When AmLiO3Rb in Cmcm is calculated with r2SCAN, the net magnetization is 0.83 μ_B/atom.
We ran r2SCAN on ScCu2As2 in P-3m1 and found that its volume-normalized absorption cross section of a small nanosphere in water (400–700 nm) is 14 μm²/μm³ and its volume-normalized absorption cross section of a small nanosphere in water (700–1350 nm) is 12 μm²/μm³.
We ran r2SCAN+rVV10 on GaSe4Y6 in Cmcm and found that its electric field gradient (EFG) Vzz at gallium nuclei is -2.28 ×10²¹ V/m², its EFG asymmetry (Ga) is 0.60, its magnitude of e²qQ/h at the Ga site is 9.42 MHz and its Ga NQR frequency ν_NQR (highest line) is 4.99 MHz.
When Al16Hf6Pd7 in Fm-3m is calculated with r2SCAN, the single-crystal elastic constant C11 is 242 GPa, the single-crystal elastic constant C12 is 94.2 GPa and the single-crystal elastic constant C44 is 99.8 GPa.